Simulation summary

- VW2B2 in P4/mbm: PET-OMAD-S (machine-learned potential) heat of formation -0.56 eV atom⁻¹
- pyrophanite (TiMnO₃) in R3̄: vdW-DF2 (remark: doubtful: it includes the strain energy of another functional's geometry) heat of formation -2.90 eV atom⁻¹; vs measured: formation enthalpy -1355.6 kJ/mol, or -2.81 eV/atom (298 K)
- Au₃CuAg₄Sb₄ in I4̄2m: DFT (PBEsol) heat of formation 0.03 eV atom⁻¹
- CdHg2S2Se in R3m: PBEsol+D3(BJ) heat of formation -0.31 eV atom⁻¹
- Sc₄CSe₃ in Cmmm: TM heat of formation -1.49 eV atom⁻¹
- ZnPd₆Nb in P4/mmm: r2SCAN meta-GGA heat of formation -0.46 eV atom⁻¹
- Al₂Cl₂IBr₃ in P1: r²SCAN+D4 (remark: doubtful: it includes the strain energy of another functional's geometry) heat of formation -1.47 eV atom⁻¹
- SnSi₂CGe₂ in I4̄m2: r2SCAN meta-GGA heat of formation 0.43 eV atom⁻¹
- Al₄Ag₃Zn₅ in Cm: SevenNet-l3i5 (machine-learned potential) heat of formation -0.04 eV atom⁻¹
- Cu2SnSb in R-3m: r2SCAN meta-GGA (remark: doubtful: it relaxed to a cell whose proportions differ from the given one's by over 8%) heat of formation 0.22 eV atom⁻¹
- In5AlAs3P3 in P3m1: DFT (PBEsol) heat of formation -0.23 eV atom⁻¹
- Hg4ZnS2Te3 in R3m: PET-MAD-S 1.6 (machine-learned potential) heat of formation -0.26 eV atom⁻¹